Simulation summary

compound & symmetry & system & functional & DOS within ~0.2 eV of E$_{F}$ [states/eV per atom] \\
\hline
La$_{4}$SiSeS$_{2}$ & P2/m & constrained to the Y$_{4}$SiSeS$_{2}$ lattice & MS-PBEl & 0.357 \\
Ta$_{2}$Ge & I4/mcm & constrained to the Hf$_{2}$Ge lattice & r²SCAN+SOC & 0.513 \\